Simulation summary

| Crystal | Symmetry | Method | Mean electron mass [m_e] |
|---|---|---|---|
| Be2SnSiP4 | I-4 | vdW-DF3-opt1 | 0.32 |
| Cd5S2Se2Te | I-4m2 | r²SCAN | 0.11 |